| Crystal | Symmetry | Method | Remark | Calculated band gap [eV] | measured |
|---|---|---|---|---|---|
| Sc5Ga3O12 | Ia-3d | HSE06 | - | 5.31 | - |
| Na2NiP2 | Cmcm | HSE06 | - | 1.02 | - |
| Li3SrCo2P3 | P4mm | r²SCAN | - | 0.00 | - |
| HgTaO3 | P-31m | HSE06 | - | 3.25 | - |
| Rb3PdAuO4 | Cmcm | HSE06 | - | 3.23 | - |
| Ag2TeBr6 | P-31m | r²SCAN+rVV10 | - | 1.88 | - |
| NaI3Br3 | P-1 | HSE06 | - | 1.93 | - |
| NaMnCrBr6 | P312 | r²SCAN+U+rVV10 | - | 1.35 | - |
| FrLi(N3)2 | I-42d | G0W0 with spin-orbit coupling | - | 7.55 | - |
| wurtz-kesterite Cu2ZnGeS4 | - | HSE06 with spin-orbit coupling | - | 2.05 | Cu2ZnGeS4 (phase not stated): band gap = 2.28 eV |
| TbPd2Bi | Fm-3m | HSE06 | 4f levels left out | 0.00 | - |
| SrOs2Ge2 | I4/mmm | r²SCAN | - | 0.00 | - |